Calculated properties

PBEsol+U run on orthorhombic perovskite NaCoF₃, (100) surface plane, 5.6 Å film (remark: not the ground state) finished: net magnetic moment = 0.60 μB per atom
HSE06 hybrid DFT run on BaSrMgS₂I₂ (space group I4mm, no. 107) finished: formation energy = -1.94 eV per atom
rMS-RPBEl run on WC-type ZrTe, I_Te defect, 1 in 18 (remark: doubtful: it includes the strain energy of another functional's geometry) finished: substitution energy = 1.73 eV
r2SCAN meta-GGA run on RhPtNiAl₃ intermetallic (space group P4mm, no. 99) finished: lattice constant a = 2.940 Å, lattice constant c = 9.111 Å, density = 9.229 g/cm³, mean distance to the nearest neighbour = 2.544 Å, shortest distance between two atoms = 2.499 Å
PET-OMAD-S (machine-learned potential) run on fluorite-type PtIn₂, Hg_In defect, 1 in 16 finished: substitution energy = 0.68 eV
HSE06 hybrid DFT run on strontium silver copper phosphide (Sr₂AgCu₃P₄) (space group P4̄m2, no. 115), neutral V_Cu defect (5-fold site), 30-atom cell, from the pure elements (remark: doubtful: it includes the strain energy of another functional's geometry) finished: formation energy = 1.20 eV
r2SCAN meta-GGA run on CsK₂YbP₂O₈ (space group P3̄m1, no. 164), neutral V_K defect, 28-atom cell (remark: 4f levels left out; 4f moments left out) finished: computed widest gap near the Fermi level = 5.622 eV, computed gap between filled and empty levels = 0.032 eV
HSE06 hybrid DFT run on CrRh intermetallic (space group P4/mmm, no. 123), (110) surface plane, 9.2 Å film finished: net magnetic moment = 1.81 μB per atom
r2SCAN meta-GGA run on HfPtS₃Se, P_Se defect in a sheet, 25% P finished: net spin moment of the cell = 1 μB, largest spin moment on one atom = 0.411 μB
N12 run on silver chloride (AgCl) (space group R3m, no. 160), Se_Cl defect (site 2 of 4), 1 in 16 (remark: doubtful: it includes the strain energy of another functional's geometry) finished: substitution energy = 1.91 eV
r2SCAN meta-GGA run on cerium scandium antimonide (CeScSb) (space group I4/mmm, no. 139), (001) surface plane, 8.1 Å film finished: net magnetic moment = 0.95 μB per atom
r2SCAN meta-GGA run on PdAgSn2 (space group P-3m1), (11-20) surface, 10.4 Å film finished: work function = 4.48 eV
DFT-LDA run on Mg2Cd3SeTe4 (space group R3m), (11-20) surface, 4.5 Å film finished: computed band gap = 2.41 eV
TM run on Fe₃PtNi₄ intermetallic (space group I4/mmm, no. 139) finished: density of states within about 0.4 eV of the Fermi level = 0.770 states/eV per atom, spin polarisation near the Fermi level = -58.70 %, largest spin moment on one atom = 2.899 μB
r2SCAN+D3(BJ)-ATM run on zirconium niobium silicide (Zr₂NbSi₂) (space group P4/mbm, no. 127), neutral Hᵢ defect, 30-atom cell finished: density of states within about 0.4 eV of the Fermi level = 0.393 states/eV per atom
r2SCAN meta-GGA run on rubidium silver bismuth chloride (Rb₂AgBiCl₆) (space group I4/m, no. 87), Se_Cl defect (4-fold site), 1 in 18 finished: computed widest gap near the Fermi level = 2.169 eV, computed gap between filled and empty levels = 0.000 eV
N12-SX run on MgSeO₄ (space group I4̄, no. 82), (100) surface plane, 8.1 Å film finished: computed band gap = 5.99 eV
EAM (force field) run on Mo₃Cu intermetallic (space group Pm3̄n, no. 223) finished: shear modulus (Hill average) = 95.81 GPa, Young's modulus (Hill average) = 247.5 GPa, elastic constant C11 = 381.4 GPa, elastic constant C12 = 106.3 GPa, elastic constant C44 = 74.96 GPa, highest zone-centre vibration of the computed cell = 349.8 cm⁻¹
r2SCAN meta-GGA run on MoW₂Ge₃Si₃ (space group Amm2, no. 38) finished: volume = 14.2 Å³ per atom
HSE06 hybrid DFT run on La₃Y₁₂Sc intermetallic (space group P4/mmm, no. 123), neutral V_La defect (site 2 of 2), 32-atom cell finished: density of states within about 0.4 eV of the Fermi level = 1.371 states/eV per atom
r2SCAN+rVV10 run on strontium vanadium zinc fluoride (SrVZnF₆) (space group P312, no. 149), (112̄0) surface plane, 5.4 Å film (remark: doubtful: it includes the strain energy of another functional's geometry) finished: surface energy = 0.71 J/m²
N12 run on Bi3SbS6 (space group Cmc21) finished: hole mass (harmonic mean over directions) = 1.513 m_e
r2SCAN meta-GGA run on Pt8Ag3PdGe4 (space group Cm) finished: density of states within about 0.4 eV of the Fermi level = 0.349 states/eV per atom, energy of mixing from Pt2PdGe and Pt2AgGe in the C2/m structure = 2.380 meV/atom
HSE06 hybrid DFT run on Rh₂Co intermetallic (space group P3̄m1, no. 164), (101̄0) surface plane, 9.1 Å film (remark: doubtful: it includes the strain energy of another functional's geometry) finished: surface energy = 2.11 J/m²